Computed values

Task: estimate the rev-vdW-DF2//r²SCAN+rVV10 result for the reaction O-H* + Hf(NEtMe)4 → O-Hf(NEtMe)3* + HNEtMe (first ligand exchange) on α-cristobalite SiO2(101) with 4.9 single silanols per nm² (1.63 nm² cell) (remark: not checked against measurements).
Answer: pre-reaction adsorption energy, negative when bound -1.13 eV and E$_{rxn}$ at the most stable site found (separated products vs. separated reactants) -1.83 eV

Task: estimate the PBEsol ΔSCF on r²SCAN+rVV10 geometries result for an F atom (in C4F5; bonded to C; F-C 1.30 Å; one of 2 alike) of reacted hexafluorobutadiene (split into C4F5 (on Hf and O) and F (on Hf)) on pristine monoclinic HfO$_2$($\bar{1}$11) (at a coverage of 0.76/nm²) (remark: its lab check passed, but had no case like this; other products may be lower).
Answer: E$_B$(F 1s) (adsorbate-free surface E$_{vac}$ = 0, calibrated to one experimental line) 693.64 eV

Q: What does DD-PBE0 give for (O$_2$)_i in a-InGaZnO$_4$ (270 K/ps quench) (at a site beside a void where it rests at charge 0 as a triplet O2 molecule, with O bonded to In at 2.60 Å, and O bonded to Zn at 2.37 Å) (remark: a learned potential made the glass; not checked against measurements, and a related check on crystals missed; one site in one model)?
A: The (-2/0) charge transition level below the CBM is 1.24 eV, the (-1/0) charge transition level below the CBM is 1.48 eV and the (-2/-1) charge transition level below the CBM is 1.00 eV.

Task: estimate the transition-state theory on ωB97M-V//r²SCAN+rVV10 result for the reaction Si2H6(g) + H* → SiH3* + SiH4(g) (exchange with a surface group; the molecule's Si atom gives one of its own H atoms to the leaving group, and takes the surface's) at a surface Si atom on H-terminated Si(001)-(2×1) under −1.5% biaxial strain (surface cell area 2.29 nm²) (remark: not checked against measurements).
Answer: base-10 logarithm of the per-site rate (s⁻¹, per free site) of barrier crossing from the gas at 1 Torr and 400 °C -8.7, base-10 logarithm of the per-site rate (s⁻¹, per free site) of barrier crossing from the gas at 1 Torr and 600 °C -6.0, base-10 logarithm of the per-site rate (s⁻¹, per free site) of barrier crossing from the gas at 1 Torr and 800 °C -4.4, base-10 logarithm of the per-site rate (s⁻¹, per free site) of barrier crossing from the gas at 1 Torr and 1000 °C -3.2, log₁₀ of the first-order rate constant for reaction from the adsorbed state, in s⁻¹, at 400 °C -1.3 and log₁₀ of the first-order rate constant for reaction from the adsorbed state, in s⁻¹, at 600 °C 1.9

Task: estimate the transition-state theory on r²SCAN+rVV10 result for the reaction MoCl5 → MoCl4* + Cl* at a full inhibitor layer of acetic acid (bound by AcOH → C2H3O* + O* + ½ H2; 3.9 per nm²), less one molecule per cell, on bare (110) face of molybdenum (supercell area 1.54 nm², p$_{gas}$ = 10 Pa) (remark: not checked against measurements; an upper limit; the inhibitors move aside, over an unknown barrier; with estimated vibrations).
Answer: log10 of the net turnover frequency in s⁻¹ at 250 °C, neglecting competing reactions 4.1, log10 of the net turnover frequency in s⁻¹ at 400 °C, neglecting competing reactions 4.1 and log10 of the net turnover frequency in s⁻¹ at 550 °C, neglecting competing reactions 4.0

Task: estimate the r²SCAN on r²SCAN+rVV10 geometries result for a surface Si atom (bonded to 3 N, and to N of the adsorbate; 1.3 Å below the adsorbate-free surface's top heavy atom) beside intact adsorbed Ti(NMe2)4 on amorphous Si$_3$N$_4$ slab terminated by NH$_2$ (4.3 nm⁻²) and NH (4.3 nm⁻²) (at a coverage of 0.86/nm²) (remark: one small patch, and a learned potential made the glass; the surface is metastable, as it has a lower form; partly dissociated, with a bond stretched by over 18%; a bond of the surface opens).
Answer: ground-state QTAIM charge of Si 3.05 e and Bader charge of Si with the core hole (hole charge included) 2.94 e

Q: What does transition-state theory on optB88-vdW//r²SCAN+rVV10 give for bis(cyclopentadienyl)dimethylhafnium adsorbed on H/O/TiN(111) with a full O layer on the next-layer N sites and an H:O ratio of 1:3, H sitting on O (supercell area 0.93 nm², p$_{gas}$ = 10 Pa) (remark: not checked against measurements)?
A: The log10 of the equilibrium fractional coverage of the molecular (non-dissociated) precursor state at 250 °C, ignoring its reactions is -4.7.

Q: What does harmonic transition-state theory on r²SCAN+rVV10//rev-vdW-DF2 give for the reaction Ru(CH2CHCHCH2)(PhEt)* + O* → Ru(CH2CHCHCH)(PhEt)* + OH* on Ru(10-11) (PhEt: ethylbenzene) (remark: the same calculation in rev-vdW-DF2 missed its lab check on barriers)?
A: The log10 of the forward rate constant in s⁻¹ at 200 °C, per site at unit coverages is -3.2, the log10 of the forward rate constant in s⁻¹ at 300 °C, per site at unit coverages is -0.3, the log10 of the forward rate constant in s⁻¹ at 400 °C, per site at unit coverages is 1.8 and the common logarithm of the rate constant of the back reaction in s⁻¹ per site, at 300 °C and unit coverages is 3.8.